DFT results

Within PBEsol0, Pb3S2Se (space group P-3m1) (-0.75% uniaxial strain along [0001]) is found to have a calculated minimum direct band gap of 1.244 eV.
Al2PAs (space group P3m1) (-1% (0001) biaxial strain) was studied in HSE06@PBE, where its calculated minimum direct band gap equals 2.926 eV.